Calculated properties

We ran PBE on the RhPd(110) surface (P4/mmm, tetragonal) (5.8 Å thick layer) and found that its electronic density of states near the Fermi level (within about 0.2 eV) is 1.923 states/eV per atom.

When the TiGeSi(110) surface (F222, orthorhombic) (8.5 Å thick layer) is calculated with PBE, the electronic density of states near the Fermi level (within about 0.2 eV) is 0.572 states/eV per atom.

When the Li4Ag2InBi(11-20) surface (R3m, rhombohedral) (7.0 Å thick layer) is calculated with RPBE, the electronic density of states near the Fermi level (within about 0.2 eV) is 0.281 states/eV per atom.

We ran LDA on the rhombohedral Bi(11-20) surface (4.5 Å thick layer) and found that its electronic density of states near the Fermi level (within about 0.2 eV) is 0.322 states/eV per atom.

When the TiC(10-10) surface (P63/mmc, hexagonal) (9.3 Å thick layer) is calculated with PBEsol, the electronic density of states near the Fermi level (within about 0.2 eV) is 0.151 states/eV per atom.

When an isolated sheet of Hg2PI (R3m, rhombohedral) (layer count 3) is calculated with PBE+D3(BJ), the electronic density of states near the Fermi level (within about 0.2 eV) is 0.071 states/eV per atom.

When the WC-type NbN(11-20) surface (P-6m2, hexagonal) (7.3 Å thick layer) is calculated with PBE, the electronic density of states near the Fermi level (within about 0.2 eV) is 0.541 states/eV per atom.

We ran PBE on W3Mo2 (C2/m, monoclinic) and found that its electronic density of states near the Fermi level (within about 0.2 eV) is 0.523 states/eV per atom.